When SiMe3Cl adsorbed on bare zinc-blende ZnS(110) (molecularly adsorbed at 0.82 per nm²) is calculated with r²SCAN+rVV10, the d_min(Cl_ads-Zn_surf) is 2.55 angstrom and the maximum change in Si–Cl bond length upon adsorption is 0.048 angstrom.